Simulation summary

Within DFT-HSE06, FeCo₇ (112̄0) (#187) (film 6.1 angstroms in thickness) is found to have a calculated band-gap energy of 0.0 eV.
The (010) surface of MgSc6Cu5 (Cmmm) (13.8 Å film) was studied in DFT-PBEsol, where its calculated band-gap energy equals 0.0 eV.
A (001) film of Fe5Ni6Ge (about 10 Å thick (on the ordered crystal's own axes), with Cr for the outermost Fe) was studied in DFT-r2SCAN, where its calculated band-gap energy equals 0.0 eV.
ZnSbI (#63) was studied in HSE06+D3, where its calculated band-gap energy equals 1.2 eV.